Calculated properties

crystal & case & method & remark & static dielectric tensor component ε11 = ε22 at constant strain (3 ∥ c) & ε∥(0) for E ∥ c at fixed strain \\
\hline
wurtzite AlN with Li on 12.5% of the cation sites and Hf on 25% of the cation sites & stress-free, one quasi-random Al30Hf12Li6N48 cell & PBEsol & - & 9.88 & 18.11 \\
wurtzite AlN with Sc on 16.7% of the cation sites & (0001) film at +1% biaxial strain, one quasi-random Al40Sc8N48 cell & PBEsol & not checked against measurements & 9.29 & 12.22 \\
wurtzite-type AlN with calcium substituted on 4.17% and zirconium on 4.17% of the cation sites & zero stress, one Al44Ca2Zr2N48 special quasirandom structure (SQS) & r2SCAN & - & 8.35 & 10.32 \\
wurtzite Al0.67Sc0.33N in which Zn replaces 4.17% of the cations and O replaces 4.17% of the anions & zero stress, one Al30Sc16Zn2N46O2 special quasirandom structure (SQS) & r2SCAN & - & 9.49 & 14.29 \\
wurtzite Al0.67Sc0.33N in which Zn replaces 8.33% of the cations and O replaces 8.33% of the anions & zero stress, one Al28Sc16Zn4N44O4 special quasirandom structure (SQS) & r2SCAN & - & 9.49 & 16.22 \\
wurtzite-structure GaN with an overall cation-site Sc fraction of 16.7% and the dopants filling adjacent cation layers along c in turn & Ga40Sc8N48 supercell, cell shape and volume relaxed to zero stress & r2SCAN+rVV10 & not checked against measurements & 10.30 & 11.14 \\
wurtzite GaN with 4.17% Sc on the cation sublattice & zero stress, one Ga46Sc2N48 special quasirandom structure (SQS) & PBEsol & not checked against measurements & 10.27 & 11.44 \\
wurtzite-type GaN with calcium substituted on 8.33% and hafnium on 8.33% of the cation sites & (0001) film, -2% epitaxial strain, one Ga40Ca4Hf4N48 SQS supercell & LDA & not checked against measurements & 10.16 & 12.12 \\
wurtzite AlN doped with Sc (25% of all cation sites), with the dopants restricted to alternating c-planes & Al36Sc12N48 supercell, cell shape and volume relaxed to zero stress & r2SCAN & - & 9.21 & 10.99 \\
wurtzite AlN with 33.3% Y on the cation sublattice & zero stress, one Al32Y16N48 special quasirandom structure (SQS) & r2SCAN+rVV10 & - & 10.38 & 13.79 \\
wurtzite-type GaN containing Ge at 6.25% of cation sites and charge-balancing cation vacancies at 2.08% of cation sites & zero stress, one Ga44Ge3N48 special quasirandom structure (SQS) & r2SCAN+rVV10 & not checked against measurements & 9.74 & 10.67 \\
wurtzite GaN with 16.7% Y on the cation sublattice & (0001) film, +3% epitaxial strain, one Ga40Y8N48 SQS supercell & r2SCAN+rVV10 & not checked against measurements & 11.62 & 13.66 \\
wurtzite AlN with Gd on 16.7% of the cation sites & (0001) film at +3% biaxial strain, one quasi-random Al40Gd8N48 cell & LDA & not checked against measurements & 10.26 & 12.92 \\
wurtzite AlN with Zn on 8.33% of the cation sites and Hf on 8.33% of the cation sites & (0001) film at 0% biaxial strain, one quasi-random Al40Zn4Hf4N48 cell & r2SCAN+rVV10 & not checked against measurements & 8.55 & 11.33 \\
wurtzite-type Al0.67Sc0.33N containing Ge at 12.5% of cation sites and charge-balancing cation vacancies at 4.17% of cation sites & zero stress, one Al24Sc16Ge6N48 special quasirandom structure (SQS) & HSE06 & - & 9.63 & 12.81 \\
wurtzite AlN with Mg on 16.7% of the cation sites and V on 8.33% of the cation sites & stress-free, one quasi-random Al36Mg8V4N48 cell & r2SCAN+rVV10 & - & 9.21 & 10.94 \\